DFT results

Σ13 (431)[-111] symmetric tilt grain boundary in rock-salt MgO by DFT-PBEsol (remark: not checked against measurements) → work of separation per unit area 1.75 J m-2